DFT results

r2SCAN+rVV10 run on orthorhombic Rb2MoS4(1 0 1) [Pnma], 2 S termination above Rb finished: γ_surf = 0.3 J/m^2
r2SCAN+rVV10 run on orthorhombic AuTe2Cl(0 1 0) [Cmcm], Cl termination above 2 Te finished: γ_surf = 0.5 J/m^2
DFT (r2SCAN) run on yavapaiite-type BaGe(PO4)2 [C2/m], (11-2) surface, ending in O over O and 2 O finished: γ_surf = 0.7 J/m^2
DFT (r2SCAN) run on tetragonal FeNi2Rh(1 1 1) [P4/mmm], FeNi2Rh termination above FeNi2Rh finished: γ_surf = 2.2 J/m^2
r2SCAN+rVV10 run on orthorhombic As2Se3(2 0 1) [Pnma], Se termination above As3Se3 finished: γ_surf = 0.2 J/m^2
r2SCAN+U run on SrFeF5 [P21/c], (010) surface, ending in half a plane of F over F finished: γ_surf = 0.4 J/m^2
r2SCAN+rVV10 run on Sr3P4 [Fdd2], (130) surface, ending in P over 3 P finished: γ_surf = 0.8 J/m^2
DFT (r2SCAN) run on triclinic Rb2UO2Cl4·2H2O(0 0 1) [P-1], H (out of ClH) termination above OH, Cl (out of ClH) and Rb finished: γ_surf = 0.2 J/m^2
r2SCAN+U run on monoclinic Rb2Ni(SeO4)2·6H2O(1 0 -2) [P21/c], a half layer of H termination above a half layer of H and H finished: γ_surf = 0.2 J/m^2
r2SCAN+U run on triclinic Hf2MoO6(0 1 -1) [P-1], O termination above O and Hf2MoO2 finished: γ_surf = 0.9 J/m^2
DFT (r2SCAN) run on hexagonal La3FeAl3Ge2(10-10) [P-62m], La termination above Ge finished: γ_surf = 1.1 J/m^2
DFT (r2SCAN) run on BeGeAsP [Cc], (010) surface, ending in GeAs over BeP finished: γ_surf = 1.0 J/m^2
r2SCAN+rVV10 run on ScSbTe3 [Pnma], (102) surface, ending in Te over Sc finished: γ_surf = 0.3 J/m^2
DFT (r2SCAN) run on hexagonal ScZrIn(11-20) [P63/mmc], ScZrIn termination above ScZrIn finished: γ_surf = 1.4 J/m^2
r2SCAN+rVV10 run on triclinic KC6O3NH2Cl2(0 0 1) [P-1], Cl termination above H finished: γ_surf = 0.1 J/m^2
r2SCAN+rVV10 run on Ba5Bi2P [C2/c], (100) surface, ending in half a plane of Ba over Ba and Bi finished: γ_surf = 0.5 J/m^2